Calculated properties

[PBE] MoCoNiSi3 in R3m, (11-20) surface, 5.7 Å film (remark: doubtful: it includes the strain energy of another functional's geometry): specific surface energy = 1.87 J/m2